{"formula": "BaPdCuSi", "sg": "R3m, rhombohedral", "xc": "DFT (r2SCAN)", "electronic DOS in a window of about ±0.2 eV centered on the Fermi energy [states/eV per atom]": 0.399, "average Fermi velocity [10⁵ m/s]": 6.439, "directionally averaged bare plasma frequency [eV]": 5.042, "in-plane Drude plasma frequency [eV]": 6.109, "ωp ∥ c [eV]": 1.279, "directionally averaged resistivity–mean free path product [10⁻¹⁶ Ω m²]": 15.99}
{"formula": "MgRhSi", "sg": "P-62m, hexagonal", "xc": "TM", "electronic DOS in a window of about ±0.2 eV centered on the Fermi energy [states/eV per atom]": 0.348}
{"formula": "HfZr2TiN4", "sg": "Pmmm, orthorhombic", "xc": "hybrid DFT (HSE06)", "electronic DOS in a window of about ±0.2 eV centered on the Fermi energy [states/eV per atom]": 0.262}
{"formula": "ZrAl2Ga", "sg": "I4/mmm, tetragonal", "xc": "DFT-PBEsol", "electronic DOS in a window of about ±0.2 eV centered on the Fermi energy [states/eV per atom]": 0.310, "average Fermi velocity [10⁵ m/s]": 6.667, "GH [GPa]": 83.79, "Hill-averaged Young's modulus [GPa]": 200.6, "c11 [GPa]": 193.9, "c12 [GPa]": 107.0}
{"formula": "Zr3TaSi4", "sg": "Pm", "xc": "r2SCAN+SOC", "electronic DOS in a window of about ±0.2 eV centered on the Fermi energy [states/eV per atom]": 0.382}
{"formula": "V2GaC", "sg": "P63/mmc, hexagonal", "case": "+2.4% uniaxial strain along [11-20]", "xc": "DFT (r2SCAN)", "electronic DOS in a window of about ±0.2 eV centered on the Fermi energy [states/eV per atom]": 0.569, "strain energy [meV per atom]": 5.975, "axial stress under uniaxial loading (tensile positive) [GPa]": 6.756}
{"formula": "Nb6WAl", "sg": "Cmmm, orthorhombic", "xc": "hybrid DFT (HSE06)", "electronic DOS in a window of about ±0.2 eV centered on the Fermi energy [states/eV per atom]": 0.625, "GH [GPa]": 64.10, "Hill-averaged Young's modulus [GPa]": 172.8, "isotropic Poisson ratio (VRH)": 0.348, "polycrystalline longitudinal elastic wave velocity vl [km s⁻¹]": 5.449, "polycrystalline transverse sound velocity [km s⁻¹]": 2.632}
{"formula": "Mo2SnC", "sg": "P-6m2", "xc": "hybrid DFT (HSE06)", "electronic DOS in a window of about ±0.2 eV centered on the Fermi energy [states/eV per atom]": 0.569, "average Fermi velocity [10⁵ m/s]": 5.519, "GH [GPa]": 108.8, "Hill-averaged Young's modulus [GPa]": 279.1, "c11 [GPa]": 340.0, "c12 [GPa]": 157.0}